DFT results

At the HSE06 level, a Si vacancy with added H near the interface of pseudomorphic Si0.75Ge0.25 on Si(001) (3.4 Å into the Si from interface 1) (remark: one site in one model; not checked against measurements) shows a binding energy (positive if bound) relative to interstitial H 6.8 Å into the Si (Fermi level at the CBM of Si0.75Ge0.25) of 1.69 eV.